First-principles data

DFT-PBEsol predicts that rock-salt AgCl [Fm-3m] (-1.6% uniaxial strain along [111]) has a static dielectric constant of 12.4. When unstrained AgCl (rock salt, Fm-3m) is measured, the static permittivity is 11.5.
DFT-PBEsol gives As1 Na1 O4 Zn1 [I-4] (uniaxial [100] strain of +2%, laterally clamped) a static dielectric constant of 7.5.
DFT-PBEsol predicts that Au3 Nb1 Te4 [P-43m] (-1% (110) biaxial strain) (remark: doubtful) has a static dielectric constant of 12.6.
DFT-PBEsol predicts that Na4Br3I [I-42m] has a static dielectric constant of 4.1.